DFT results

Calculations on trigonal S2TeY3 (P-3m1) with DFT-HSE06 yield a calculated electronic band gap of 0.00 eV.

Calculations on KAlSe2O8 (C2/m) with DFT-r2SCAN yield a CBM effective mass of 0.60 m₀.

Calculations on cubic intermetallic ScTiW4 (F-43m) with DFT-HSE06 yield a DOS within ~0.2 eV of E_F of 0.615 states/eV per atom.

With DFT-r2SCAN, we obtain for hexagonal B2Nb4SnTe (P-6m2) (uniaxial strain ∥ [11-20]: -2.4%) a DOS within ~0.2 eV of E_F of 0.407 states/eV per atom, a strain energy of 5.878 meV per atom and an axial stress under uniaxial loading (tensile positive) of -4.806 GPa.

With DFT-r2SCAN, we obtain for CaPdCuZn (R3m) an atomic volume of 19.5 Å³ per atom.

Calculations on CaMg3As2N6 (P1) with DFT-r2SCAN yield a CBM effective mass of 0.30 m₀.

Calculations on cubic intermetallic PdCu4Sn (F-43m) with PET-MAD-S 1.6 (machine-learned potential) yield a longitudinal wave speed c_L in a polycrystal of 4.195 km/s, an aggregate shear-wave velocity V_S of 1.935 km/s and a Debye temperature (elastic) of 271.7 K.

Calculations on tetragonal intermetallic WAl (P4/nmm) with WC yield an atomic volume of 15.4 Å³ per atom.

With DFT-PBEsol, we obtain for rhombohedral Ge4SSe4Sn (R3m) a lattice constant a of 3.941 Å, a c-axis lattice parameter of 49.63 Å, a ρ_calc of 5.650 g/cm3 and a mean distance to the closest neighbouring atom of 2.688 Å.

With DFT-PBEsol, we obtain for VRuRhZn (F-43m) (remark: without LO-TO splitting) a highest phonon wavenumber at q = 0 (without LO–TO splitting) of 238 cm-1.

Calculations on tetragonal intermetallic PtCuZn (I4mm) with DFT-r2SCAN yield a ρ_calc of 13.52 g/cm3, a mean distance to the closest neighbouring atom of 2.543 Å, a lattice constant a of 2.921 Å, a c-axis lattice parameter of 9.328 Å and a mean distance between the copper site and the 12 closest atoms of 2.688 Å.

With DFT-PBEsol, we obtain for cubic Ba3Cl3P (Pm-3m) (remark: without LO-TO splitting) a highest phonon wavenumber at q = 0 (without LO–TO splitting) of 162 cm-1.

With DFT-PBEsol, we obtain for monoclinic calcium magnesium selenide CaMg3Se4 (Cm) a total (electronic + ionic) dielectric constant of 7.4.

Calculations on rhombohedral Au3BiKNa2Sb (R3m) with DFT-HSE06 yield a calculated minimum direct band gap of 0.683 eV.

Calculations on tetragonal intermetallic Sr4CuAu (P4/mmm) with PET-OMat-S (machine-learned potential) (remark: without LO-TO splitting) yield a highest phonon wavenumber at q = 0 (without LO–TO splitting) of 114 cm-1.

Calculations on cubic chromium diselenide (CrSe2) (Pa-3) (lattice fixed to that of CrS2) with DFT-PBEsol yield a magnetization M of 0.68 μB per atom.

Calculations on trigonal intermetallic Li3CeBi2 (P-3m1) (-0.75% equibiaxial strain in (10-10)) with HISS yield a maximum spin magnetic moment on a single atom of 1.007 μ_B, a strain energy of 0.783 meV per atom and an average in-plane normal stress (+ tensile, − compressive) of -0.691 GPa.

Calculations on hexagonal intermetallic Sc3NiGa2Al3 (P-62m) with AM05 yield a DOS within ~0.2 eV of E_F of 0.309 states/eV per atom.

Calculations on orthorhombic intermetallic Ir6Zn3Al2Ga (Immm) with DFT-r2SCAN yield a ρ_calc of 15.10 g/cm3, a mean distance to the closest neighbouring atom of 2.590 Å, a lattice constant a of 4.240 Å, a b-axis lattice constant of 6.006 Å, a c-axis lattice parameter of 12.72 Å and an average distance from Ga to its 8 nearest neighbors of 2.598 Å.

With DFT-PBEsol, we obtain for trigonal intermetallic HfTi3Zn2 (P-3m1) (lattice fixed to that of HfTi3Al2) a calculated electronic band gap of 0.00 eV.

With DFT-PBEsol, we obtain for ScPt2Ni (Cmmm) a DOS within ~0.4 eV of E_F of 0.729 states/eV per atom, a spin polarization near the Fermi level of -21.00 % and a maximum spin magnetic moment on a single atom of 0.382 μ_B.

With DFT-HSE06, we obtain for orthorhombic iron bismuth arsenide Fe4BiAs (Imma) a DOS within ~0.4 eV of E_F of 0.315 states/eV per atom, a spin polarization near the Fermi level of -20.46 % and a maximum spin magnetic moment on a single atom of 3.216 μ_B.

Calculations on orthorhombic intermetallic W2Cr3Fe (Amm2) with DFT-PBEsol yield a DOS within ~0.2 eV of E_F of 0.989 states/eV per atom, a spin polarization near the Fermi level of 33.64 %, an isotropic shear modulus μ (Hill approximation) of 102.3 GPa, a Young's modulus (Voigt–Reuss–Hill average) of 273.2 GPa, a maximum spin magnetic moment on a single atom of 1.676 μ_B and a Poisson's ratio (Hill) of 0.335.

With DFT-PBEsol, we obtain for Sr2Y (I4/mmm) (on the lattice of Sr2Ca) (remark: doubtful) a DOS within ~0.2 eV of E_F of 2.185 states/eV per atom, an orientationally averaged unscreened plasma frequency of 2.113 eV, a Drude ħω_p (ab-plane component) of 2.311 eV and an ω_p ∥ c of 1.648 eV.

Calculations on trigonal intermetallic Hf3MoAl2 (P-3m1) with PBEsol+DMFT yield a largest lasting magnetic moment of any d shell in the paramagnetic regime of 0.030 μ_B, a maximum equal-time d-shell moment of 1.632 μ_B and a mass enhancement m*/m of 1.006.

Calculations on tetragonal aluminum silicide Al2Si (P4/nmm) with DFT-PBEsol yield a DOS within ~0.2 eV of E_F of 0.404 states/eV per atom, an elastic modulus C11 of 133.9 GPa, an elastic modulus C12 of 60.16 GPa, an elastic modulus C13 of 55.57 GPa, an elastic modulus C33 of 150.4 GPa and an elastic modulus C44 of -11.72 GPa.

Calculations on monoclinic Ga2Na2Se3Te (C2) with DFT-HSE06 yield a lowest zone-center optical phonon frequency (negative if imaginary) of 49.99 cm-1.

Calculations on hexagonal tantalum diselenide (TaSe2) (P-6m2) with r2SCAN+D3(BJ) yield a DOS within ~0.4 eV of E_F of 0.634 states/eV per atom.

Calculations on tetragonal FNS (P-421c) (at a pressure of 4 GPa) with r2SCAN+D3(BJ) (remark: without LO-TO splitting) yield a highest phonon wavenumber at q = 0 (without LO–TO splitting) of 1173 cm-1.

With rVV10, we obtain for VMoNbS6 (Cm) (+2% biaxial strain in the (001) plane) a lowest zone-center optical phonon frequency (negative if imaginary) of 110.8 cm-1.

With DFT-PBEsol, we obtain for monoclinic strontium scandium niobium oxide Sr2ScNbO6 (C2/m) a formation enthalpy of -3.26 eV atom⁻¹.

With DFT-r2SCAN, we obtain for GaIn4As3P2 (R3m) a lattice constant a of 4.199 Å, a c-axis lattice parameter of 51.61 Å, a ρ_calc of 5.157 g/cm3, a mean distance to the closest neighbouring atom of 2.547 Å, a d_min(Ga–first shell) of 2.451 Å and a largest Ga–ligand distance in the first coordination shell of 2.517 Å.